DFT results

formula & method & reaction enthalpy at 298 K [kJ/mol] & Gibbs energy of reaction at 100 °C and 1 bar [kJ/mol] & Gibbs energy of reaction at 200 °C and 1 bar [kJ/mol] & Gibbs energy of reaction at 300 °C and 1 bar [kJ/mol] & Gibbs energy of reaction at 400 °C and 1 bar [kJ/mol] \\
\hline
gas-phase reaction GeH$_4$ + CH$_3$C(O)OH → GeH$_3$OC(CH$_3$)(O) + H$_2$ & ωB97M-V//ωB97X-D3(BJ) & -23.5 & -14.0 & -11.9 & -10.2 & -8.8 \\